DFT results

At the SevenNet-l3i5 (machine-learned potential) level, GaMg2Ni3 (R-3m) shows a c44 of 39.45 GPa, a Poisson's ratio ν_H in the Hill approximation of 0.330, an isotropic aggregate V_P of 5.412 km/s, a transverse wave speed c_T in a polycrystalline solid of 2.724 km/s and a θ_D from elastic constants of 378.0 K.
According to PET-OMat-S (machine-learned potential), rutile vanadium dioxide (P4_2/mnm) (remark: doubtful: it relaxed to a cell whose proportions differ from the given one's by over 8%) has a c44 of 116.5 GPa and a Poisson's ratio ν_H in the Hill approximation of 0.286.
At the PET-MAD-S 1.6 (machine-learned potential) level, ordered Si0.5Sn0.5 (R-3m) shows a c44 of 28.41 GPa.
At the GFN1-xTB (tight binding) level, Al2InP3 (I-4m2) shows a c44 of 39.93 GPa.
At the SevenNet-l3i5 (machine-learned potential) level, Li2Se2V (P-4m2) shows a c44 of 12.69 GPa, a Poisson's ratio ν_H in the Hill approximation of 0.317, an isotropic aggregate V_P of 3.684 km/s, a transverse wave speed c_T in a polycrystalline solid of 1.908 km/s and a θ_D from elastic constants of 230.2 K.
At the PBEsol level, ordered Mg0.75Zn0.25Se (P-43m) (at the lattice parameters of ZnCd3Se4) shows a c44 of 24.90 GPa, a Poisson's ratio ν_H in the Hill approximation of 0.306, an isotropic aggregate V_P of 4.273 km/s, a transverse wave speed c_T in a polycrystalline solid of 2.260 km/s and a θ_D from elastic constants of 252.1 K.
According to PET-OMat-S (machine-learned potential), Li4Sr (P6_3/mmc) has a c44 of 5.13 GPa.
At the MACE-MPA-0 (machine-learned potential) level, ordered Sc0.5In0.5N (R-3m) shows a c44 of 77.27 GPa, a Poisson's ratio ν_H in the Hill approximation of 0.252, an isotropic aggregate V_P of 6.650 km/s, a transverse wave speed c_T in a polycrystalline solid of 3.828 km/s and a θ_D from elastic constants of 550.2 K.